DFT results

At the DFT (PBEsol) level, copper in an interstitial position (Cuᵢ) in diamond (carbon) (neutral, 1 unpaired electron) (remark: rough, as its electronic state depends on the k-points; the force constants are rough) shows a stretching force constant between Cu and C (the nearest C) of 31.2 eV/Å², a stretching force constant between Cu and C (the 2nd nearest C) of 24.7 eV/Å², a stretching force constant between Cu and C (the 3rd nearest C) of 19.9 eV/Å², a stretching force constant between Cu and C (the 4th nearest C) of 18.2 eV/Å², a stretching force constant between Cu and C (the 5th nearest C) of 16.9 eV/Å² and a stretching force constant between Cu and C (the 6th nearest C) of 13.0 eV/Å².